Calculated properties

crystal	case	theory	shortest N-Cu distance [Å]	Bader charge of the N solute [e]	expansion normal to the boundary, relative to the clean one [Å]
N at the Σ11 (113)[1-10] symmetric tilt grain boundary in fcc Cu	interstitial, 4.72 solute atoms per nm²	r2SCAN	1.95	-1.22	0.16